First-principles data

| Compound | Space group | System | Functional | Remark | Result |
|---|---|---|---|---|---|
| UHf3C4 | C2/m | (001) surface | RPBE | - | NH adsorption energy using the revised PBE functional of Hammer, Hansen and Nørskov 0.14 eV; NH2 adsorption energy using the revised PBE functional of Hammer, Hansen and Nørskov -0.48 eV; ΔE_NH* − ΔE_NH2* calculated with RPBE 0.61 eV |
| Zr28WAl13C14 | P-6 | - | r2SCAN | the magnetic order is undecided | net magnetic moment μ 0.01 μ_B/atom |